Simulation summary

rhombohedral ordered Rb0.5K0.5Br (space group R-3m)
functional: LDA
remark: without LO-TO splitting
highest zone-center phonon frequency: 137 cm-1